Compound	System	Method	Remark	Result
InAlP2 (P-4m2) with C on 6.25% of the P sites (1.4×10²¹ cm⁻³)	ordered alloy, periodic array of neutral dopants, at the undoped r2SCAN lattice, no spin-orbit coupling	TASK on r²SCAN geometries	not checked against measurements	energy difference between the valence band edge and the Fermi level (E_v − E_F) 0.294 eV; depth of the Fermi level below the CBM 2.835 eV
elementary step CHC* → C2* + H* on RuSi(110) (CsCl structure, Ru/Si termination) precovered with 14.4 Si nm⁻²	surface cell area 0.97 nm²	r²SCAN+rVV10//rev-vdW-DF2	the same calculation in rev-vdW-DF2 missed its lab check on clean surfaces' barriers; the barrier may be too high, as the path starts above the reactants' lowest state; the surface itself rearranges	TS energy shift, covered minus clean surface, gas-referenced 0.22 eV